Al3Ru2 [I4/mmm, No. 139], Os2Al3-type, uniaxial tension along [110], other stress components relaxed by r²SCAN (remark: past the first instability in r2SCAN) -> strain energy (at 10% tensile strain) 111.3 meV/atom, strain energy (at 12.5% tensile strain) 164.1 meV/atom, strain energy (at 15% tensile strain) 222.6 meV/atom, strain energy (at 17.5% tensile strain) 285.3 meV/atom, strain energy (at 20% tensile strain) 350.8 meV/atom, strain energy (at 22.5% tensile strain) 418.0 meV/atom
amorphous InGaZnO_x (In/Ga/Zn molar ratio 1/3/6), Zn atom (bonded to 3 O and 1 H; to 4 O without the defect; 1.85 Å from the defect) at interstitial H (charge -1; as H on metal; nearest metals Zn at 1.6 Å, Zn at 1.8 Å, Ga at 2.5 Å, Zn at 3.1 Å and In at 3.2 Å) by r²SCAN (remark: such values missed their lab check; a learned potential made the glass; usually not the lowest form at this charge) -> quadrupole coupling C_Q of ⁶⁷Zn 24.4 MHz, field-gradient asymmetry η 0.82
ZrHfO4 [P-1, No. 2], Re-for-Zr substitution (ReZr), ordered alloy by HSE -> distance from the Re atom to its nearest neighbour, O (charge +3) 1.80 Å, displacement of the Re atom from the lattice site (charge +3) 0.04 Å, distance from the Re atom to its nearest neighbour, O (charge +2) 1.85 Å, displacement of the Re atom from the lattice site (charge +2) 0.04 Å, distance from the Re atom to its nearest neighbour, O (charge +1) 1.95 Å, displacement of the Re atom from the lattice site (charge +1) 0.05 Å
AlN(0001) with 75% F coverage relative to the top-layer Al sites, O atom (bonded to Mo, and to Al of the surface; one of 2 alike) of intact adsorbed MoO2Cl2, 1.00 nm⁻² coverage by r²SCAN ΔSCF on r²SCAN+rVV10 geometries (remark: not checked against measurements; the slab has an unscreened polarization field; a bond of the surface opens) -> core-level O 1s binding-energy shift (relative to O bonded to Mo in gaseous MoO2Cl2) 0.25 eV, initial-state part of the O 1s shift (relative to O bonded to Mo in gaseous MoO2Cl2) 1.57 eV, final-state (screening) part of the O 1s shift (relative to O bonded to Mo in gaseous MoO2Cl2) -1.32 eV
zinc-blende ZnSe, Ge-for-Se substitution (GeSe) by r²SCAN -> distance from the Ge atom to its nearest neighbour, Se (charge +4) 2.58 Å, displacement of the Ge atom from the lattice site (charge +4) 1.97 Å
Ga-Zn-O in the amorphous phase (Ga:Zn at. ratio 1:2), Zn atom (bonded to 4 O at 1.88 to 1.97 Å), sample 6, generated by quenching, no defect introduced by HSE06 on r²SCAN geometries (remark: such values missed their lab check; a learned potential made the glass) -> quadrupole coupling C_Q of ⁶⁷Zn 16.3 MHz
P_Si + H near the Si3N4/Si(001) interface, 1.2 Å from interface 1 on the Si side by r²SCAN (remark: one site in one model; a metastable level in HSE06; the same calculation in HSE06 missed its lab check) -> transition level above valence band of Si (+2/+1) 0.15 eV
3C-SiC [F-43m, No. 216], Mn-for-Si substitution (MnSi), 3C polytype, charge -1, spin 2, about Cs symmetry, nucleus: C with 3 Si at 1.82 to 1.85 Å and 1 Mn at 2.02 Å, 2.02 Å from the atom with the most spin by HSE -> principal ¹³C hyperfine value (smallest in size) -6.15 MHz, principal ¹³C hyperfine value (middle in size) -8.43 MHz, principal ¹³C hyperfine value (largest in size) -11.0 MHz, core-polarization part of the isotropic ¹³C hyperfine coupling 1.18 MHz
ZrC [Fm-3m, No. 225], B interstitial migration by r²SCAN+rVV10 + harmonic transition-state theory on rescaled r²SCAN geometries and vibrations (remark: not checked against measurements; most of the impurity would be trapped at vacancies, so a measured diffusivity would be lower) -> log10 of the diffusivity in m²/s (100 °C) -12.6, log10 of the diffusivity in m²/s (400 °C) -10.1, log10 of the diffusivity in m²/s (800 °C) -8.9, activation energy of diffusion (Arrhenius slope at 400 °C) 0.42 eV, log10 of the diffusion prefactor D0 in m²/s (400 °C) -6.9
zinc-blende ZnS, Mo at an interstitial site (Mo_i) by HSE (remark: a lower state may be missing; this method missed its lab check) -> highest stable charge 3 e, lowest stable charge 0.00 e
ZB GaAs, O-for-As substitution (OAs), spin-polarized, total moment 1 μB at charge state 0 and 0 μB at charge state -1 by r²SCAN (remark: one charge is never the lowest (negative U); one vibration describes it poorly; such barriers missed their lab check, and real ones can be far lower) -> classical capture barrier from the configuration-coordinate curves (electron capture at charge 0) 0.16 eV
Cl-adsorbed Pd(111) (θ = 5.1 Cl/nm², initially adsorbate-free surface), removal of one surface atom as Pd(g), 0.79 nm^2 surface supercell by r²SCAN+rVV10 (remark: not checked against measurements; an upper bound; its electronic state is in doubt; r2SCAN+rVV10's magnetism here may be an artefact) -> removal energy (at the easiest site found, with any ligands taken from the surface) 5.14 eV
InGaZnO4 in a low-density amorphous state at 5.53 g/cm³, O atom (bonded to 1 In and 3 Zn; 2.95 Å from the defect) at an O vacancy with one H 2.6 Å away (charge -1; as H on metal; the missing O was bonded to 2 In and 1 Zn; the metals nearest to the vacant site are In at 1.5 Å, In at 1.9 Å, Zn at 3.3 Å, Zn at 3.4 Å and Zn at 3.5 Å) by r²SCAN (remark: not checked against measurements; a learned potential made the glass; the structure isn't a minimum in HSE06; metals trap two of the electrons, and in HSE06 such forms are almost never as stable as charge +1; without the cell's charged background, about 0.2 eV higher per unit of positive charge; with the core hole its sign may differ) -> initial-state O 1s binding-energy shift (relative to its element's mean in the defect-free film) 0.18 eV, initial-state O 1s binding-energy shift (relative to the same atom without the defect) 0.06 eV
5-atom Rh nucleus on low-cristobalite SiO2(101) covered with 4.9 NH2 per nm², no reaction with the surface by rev-vdW-DF2 (remark: the same calculation in r2SCAN+rVV10 missed its lab check; may include a change of the surface itself; the surface is metastable, as it has a lower form; the flat form isn't level) -> energy of the heaped or upright form less the flat-lying form -0.88 eV
In-Zn-O in the amorphous phase (In:Zn at. ratio 1:2), O atom (bonded to 1 In and 3 Zn at 1.98 to 2.08 Å), sample 4, generated by quenching, no defect introduced by r²SCAN (remark: such values missed their lab check; a learned potential made the glass) -> quadrupole coupling C_Q of ¹⁷O 3.51 MHz, field-gradient asymmetry η 0.79
hexagonal La2O3 [P-3m1, No. 164], F-Sr pair (FO–SrLa), charge +1, spin 1/2, on the O site with 6 La at a mean 2.73 Å, about C1 symmetry, nucleus: La with 7 O at 2.31 to 2.81 Å, 2.81 Å from the atom with the most spin by DD-PBE0 on HSE06 geometries (remark: a lower, rearranged state exists; the isotropic part lacks core polarization) -> isotropic ¹³⁹La hyperfine coupling a -22.2 MHz, axial ¹³⁹La hyperfine coupling b (A∥ = a + 2b) 5.29 MHz